rock-salt ScS by PBEsol => electronic DOS in a window of about ±0.2 eV centered on the Fermi energy 0.504 states/eV per atom, Fermi-surface average of v_F 7.556 10⁵ m/s, unscreened plasma energy averaged over polarisation directions 6.806 eV, ρ × λ (directional average) 8.412 10⁻¹⁶ Ω m²